When the hop of a single Sb impurity into an adjacent Mo vacancy in cubic Mo (molybdenum) [Im-3m, cubic] (jump vector (0.5, 0.5, 0.5) in fractional coordinates, jump length 2.73 Å) is calculated with DFT (PBEsol) (remark: not checked against measurements), the saddle-point energy relative to the initial state is 0.54 eV.
We ran r2SCAN meta-GGA on the jump of one solute Ga atom into a neighboring Nb vacancy in Nb [Im-3m] (2.86 Å jump with fractional vector 0.5, 0.5, 0.5) (remark: not checked against measurements) and found that its saddle-point energy relative to the initial state is 0.79 eV.
When the hop of a single W impurity into an adjacent Ru vacancy in hexagonal Ru (elemental ruthenium) [P6_3/mmc, hexagonal] (jump vector (0.33, 0.67, 0.5) in fractional coordinates, jump length 2.64 Å) is calculated with RPBE (remark: not checked against measurements), the saddle-point energy relative to the initial state is 1.72 eV.
When the hop of a single Ni impurity into an adjacent Al vacancy in cubic Al (aluminium) [Fm-3m, cubic] (jump vector (0, 0.5, 0.5) in fractional coordinates, jump length 2.83 Å) is calculated with DFT (PBEsol) (remark: not checked against measurements), the saddle-point energy relative to the initial state is 0.80 eV.
We ran RPBE on the jump of one solute Al atom into a neighboring Rh vacancy in Rh [Fm-3m] (2.69 Å jump with fractional vector 0, 0.5, 0.5) (remark: not checked against measurements) and found that its saddle-point energy relative to the initial state is 0.67 eV.
We ran r2SCAN meta-GGA on the hop of a single Ru impurity into an adjacent W vacancy in cubic W (wolfram) [Im-3m, cubic] (jump vector (0.5, 0.5, 0.5) in fractional coordinates, jump length 2.74 Å) (remark: not checked against measurements) and found that its saddle-point energy relative to the initial state is 1.41 eV.